Computed values

r²SCAN+rVV10 predicts that polar Pca2₁ HfO2 containing Sc on 12.5% of cation sites together with compensating O-site vacancies on 3.12% of O sites (film constrained in plane to the (111) net of the polar phase, biaxially strained by -2%, own lowest-energy orientation, alloy modeled by one Hf28Sc4O62 SQS) (remark: not checked against measurements) has a relative energy with respect to the ferroelectric Pca2_1 film of -1.1 meV per formula unit. TASK on r²SCAN geometries gives SiC (polytype 3C, space group F-43m, dopant Se, Si-site dopant occupancy 3.12%, concentration 1.5×10²¹ cm⁻³) (without spin-orbit coupling, r2SCAN cell size and shape kept as before doping, periodically spaced neutral dopants, local point group -43m) (remark: not checked against measurements; another form is close in energy, and other methods may prefer it) a change in VBM energy due to doping, with the host atom cores as reference of -0.100 eV, a Bloch spectral weight of the VB edge of 99 %, a Se-projected weight of the valence-band edge of 0.5 %, a change in CBM energy due to doping, with the host atom cores as reference of -0.223 eV, a Bloch spectral weight of the CB edge of 97 % and a Se-projected weight of the conduction-band edge of 8.7 %. PBEsol on HSE06 geometries gives the complex formed by aluminum-site hafnium and aluminum-site magnesium in θ-aluminum oxide (space group C2/m, #12) (charge -1, spin 1/2, on the Al site with 6 O at a mean 1.93 Å and the Al site with 6 O at a mean 1.93 Å, about C1 symmetry, nucleus: Hf with 6 O at 2.05 to 2.26 Å, part of the defect and with the most spin) (remark: hardly checked against measurements for such a metal; the orbital term is left out, and may be large; the isotropic part lacks core polarization) an isotropic component of the ¹⁷⁷Hf hyperfine tensor of 220 MHz and a ¹⁷⁷Hf dipolar HFC A_dip (A∥ = A_iso + 2A_dip) of -10.1 MHz. ωB97M-V//ωB97X-D3(BJ) predicts that the gas-phase dissociation Y(iPr)Cl2⁺ → YCl2 + iPr⁺ (remark: not checked against measurements) has a fragmentation energy at 0 K of 2.28 eV. optB88-vdW//rev-vdW-DF2 predicts that the reaction Mo(C6H6)2* + O* → Mo(cyclo[CCHCHCHCHCH])(C6H6)* + OH* on Mo(111) (remark: the same calculation in rev-vdW-DF2 missed its lab check) has an activation energy relative to the separately adsorbed reactants of 0.91 eV. r²SCAN ΔSCF on HSE06 geometries gives a Ga atom (bonded to 3 N at 1.97 to 2.08 Å and 1 Ga at 2.67 Å; 1.8 Å from the defect's centre; 0.9 Å into the GaN from the interface at the Ga face (0001) of GaN) at an N vacancy (charge -1; 1.6 Å into the GaN from the interface at the Ga face (0001) of GaN) in a stack of Al0.25Ga0.75N grown pseudomorphically on GaN(0001) (remark: atoms' shifts narrowly missed their lab check; one small model of the interface; the alloy is an ordered stand-in) a ΔE_B(Ga 2p) with respect to the mean E_B inside the GaN without the defect of -0.79 eV. r²SCAN predicts that Ru (space group Fm-3m) (in uniaxial strain normal to (100), lateral lattice held) (remark: run without spin, though a magnetic state lies lower at the highest stress) has a volumetric strain at a tensile strain of 1.2% of 1.2 %, a volumetric strain at a tensile strain of 3% of 3.0 % and a volumetric strain at a tensile strain of 6% of 6.0 %. transition-state theory on PBEsol with r²SCAN+rVV10's prefactor gives a single Mn adatom on Pt(111) with both in-plane lattice constants reduced by 3% (remark: not checked against measurements) a single-path hopping rate in the most favorable direction at 25 °C of 1.4e+10 s⁻¹ and a single-path hopping rate in the most favorable direction at 100 °C of 3.9e+10 s⁻¹. r²SCAN predicts that interstitial tin (Sn_i) diffusion in C-type yttria (path: the lowest for long-range travel, charge +4) (remark: not checked against measurements) has a lowest principal component of the activation elastic dipole tensor, transition state minus the orientation average of the ground state (positive if the crystal expands) of -8.7 eV, an intermediate principal value of the saddle-point elastic dipole tensor relative to the orientation-averaged ground state (positive = expansive) of 8.5 eV and a maximum eigenvalue of the elastic dipole difference P_saddle − ⟨P_gs⟩, with ⟨ ⟩ the average over orientations (positive = expansive) of 22.1 eV. optB88-vdW on rev-vdW-DF2 geometries gives an ordered monolayer of the alkyne C12H5F17 (R-C≡CH → RCC* + ½ H2, R = 1H,1H,2H,2H-perfluorodecyl) on bare (111)-oriented silver surface (2.78 molecules per square nanometre, with 1 in the computational cell) (remark: this kind of calculation missed its lab check; such changes were mostly too negative; noisy by about 0.05 eV) a work function change upon coating of 0.31 eV. HSE06 ΔSCF on r²SCAN+rVV10 geometries gives a surface Ga atom (bonded to 3 O, and to Cl of the adsorbate; 0.1 Å below the adsorbate-free surface's top heavy atom; Ga-O 1.80 to 1.88 Å, Ga-adsorbate Cl 2.27 Å) beside reacted SiHCl3 (split into Cl2HSi (on Ga and O) and Cl (on Ga)) on pristine β-Ga2O3(010) (0.73 nm⁻² coverage) (remark: its lab check passed, but had no case like this; the surface is metastable, as it has a lower form; other products may be lower) a Ga 2p3/2 core-level shift with respect to the substrate line of 0.98 eV. r²SCAN gives aluminum-site silver in niobium trialuminide (NbAl3) (space group I4/mmm, #139) (lowest-energy inequivalent site) (remark: not checked against measurements) a solution energy of Ag relative to bulk Ag and bulk Al of 1.21 eV. LAK on r²SCAN geometries gives a Zn atom (bonded to 4 O at 1.91 to 2.40 Å) in amorphous Ga-Zn-O with Ga:Zn = 1:5 (quenched structure 5, no defects) (remark: such values missed their lab check; a learned potential made the glass) an electric quadrupole interaction constant C_Q(⁶⁷Zn) of 44.9 MHz. r²SCAN+rVV10 predicts that H-covered GaN(10-10) at a coverage of 2.0 H atoms/nm², starting from the clean surface (cell area 0.99 nm²) has a mean Bader charge before modification of surface Ga bonded to 1 H of the added atoms of 1.55 e, a mean atoms-in-molecules (AIM) Bader charge after the modification for surface Ga having 1 added H in its coordination shell of 1.51 e, a mean Ga–N back-bond length before modification, for back bonds that stay intact, surface Ga bonded to 1 of the added H of 1.867 Å and an avg. Ga-N back bond length, modified surface, intact bonds, surface Ga with 1 added H of 1.972 Å. ωB97M-V//ωB97X-D3(BJ) gives the gas-phase protolysis Mo((CH3)3CN)2(N(CH3)2)2 + H2O2 → Mo((CH3)3CN)2(N(CH3)2)(OOH) + HN(CH3)2 a transmission coefficient κ (Eckart tunneling, highest TS, 100 °C) of 1, a transmission coefficient κ (Eckart tunneling, highest TS, 200 °C) of 1, a transmission coefficient κ (Eckart tunneling, highest TS, 300 °C) of 1 and a transmission coefficient κ (Eckart tunneling, highest TS, 400 °C) of 1. RPBE on rescaled r²SCAN geometries predicts that a freestanding (110) thin film (t = 0.47 nm) of hafnium disilicide (HfSi2) (space group Cmcm, #63) ([1-10] transport at 300 K, 8-atomic-layer slab with two Si-terminated surfaces, each cleaved 0.38 Å above the underlying Si layer) (remark: not checked against measurements) has a ballistic conductance per unit width G/W of 1.76 G₀/nm, a ballistic conductance normalised to cross-sectional area of 0.285 ×10¹⁵ S/m², a ballistic conductance per unit area relative to bulk of 1.14 and a ratio of electrical conductivity to that of the bulk for a common constant relaxation time of 0.909. HSE06-D3(BJ) on r²SCAN+rVV10 geometries gives a bilayer of WSiGeN4 (N-Si-N-W-N-Ge-N from the bottom) on WSi2N4 in AbBcBbA CbBaBbC stacking (atomic planes listed from the bottom, A/B/C for anions, layers strained to share one in-plane unit cell) (remark: not checked against measurements; sensitive to the layer spacing, which this method didn't relax) an energy relative to the AbBcBbA BaAcAaB stacking of 67.85 meV per unit cell. HSE06 ΔSCF on r²SCAN+rVV10 geometries gives a surface O atom (bonded to 2 Hf, and to Si of the adsorbate; 0.2 Å above the adsorbate-free surface's top heavy atom) beside the adsorbed product of the step SiCl4 → SiCl3* + Cl* on bare monoclinic HfO2(-111) (coverage 0.76 per nm²) (remark: its lab check passed, but had no case like this; the product may have lower forms) an E_B(O 1s) (adsorbate-free surface E_vac = 0, calibrated to one experimental line) of 536.93 eV and an O 1s core-level shift with respect to the substrate line of 1.45 eV. PBEsol predicts that the Cu-Be compound CuBe (space group Pm-3m, #221) has a lattice parameter along the a axis of 2.665 Å. In the lab, it shows a = 2.7 Å (CsCl type, 298 K). PBEsol on r²SCAN geometries predicts that amorphous Al3O3N with one added Co atom (ensemble mean over amorphous models, lowest-energy site in each) (remark: not checked against measurements; a learned potential made the glass) has a triple donor level (3+/2+) above E_v of 0.50 eV, a double donor level (2+/+) above E_v of 0.98 eV and a donor level (+/0) above E_v of 2.18 eV. ωB97X-D3(BJ) gives the Mo(NH2)Cl3···NH3 precursor complex on the gas-phase protolysis pathway to Mo(NH2)2Cl2 + HCl (2S+1 = 3) a molybdenum–chlorine distance for the bond that the reaction cleaves of 2.29 Å, a molybdenum-chlorine bond order from Mayer analysis for the bond that the reaction breaks of 0.97, a hydrogen–nitrogen distance for the bond that the reaction cleaves of 1.02 Å, a hydrogen-nitrogen bond order from Mayer analysis for the bond that the reaction breaks of 0.96, a molybdenum–nitrogen distance for the bond that the reaction forms of 2.27 Å and a molybdenum-nitrogen bond order from Mayer analysis for the bond that the reaction forms of 0.41. HSE06 on r²SCAN geometries gives Al_Zn at an (a+c)-type threading mixed dislocation in zinc(II) oxide (ZnO) (space group P63mc, #186) (Burgers vector b = 1/3⟨11-23⟩, ξ ∥ [0001], glide plane (1-100), most stable core structure found, defect spacing of 10.4 Å along the dislocation line) (remark: not checked against measurements) a stable q (core site, E_F − E_V = E_g/2) of 1 e and a ground-state charge of the defect in bulk material away from the dislocation, E_F at the middle of the band gap of 1 e. r²SCAN ΔSCF on r²SCAN+rVV10 geometries predicts that a C atom (in C4H10N; bonded to 2 H, N and C; one of 2 alike) of reacted SiH2(NEt2)2 (split into C4H12NSi (on Si) and C4H10N (on Si)) on p(2×2) asymmetric-dimer reconstruction of clean Si(100) (0.42 nm⁻² coverage) (remark: its lab check passed, but had no case like this; other products may be lower) has an E_B(C 1s) (adsorbate-free surface E_vac = 0, calibrated to one experimental line) of 290.48 eV. rev-vdW-DF2 predicts that CO2* → CO* + O* on Si/Ti-terminated Ti5Si3(0001) (remark: this method missed its lab check; the program warned about an electronic state; the saddle is mainly another motion than the bond's breaking) has a barrier height from the adsorbed reactant to the transition state of 0.48 eV and an E_TS relative to the gas-phase reactant of -1.78 eV.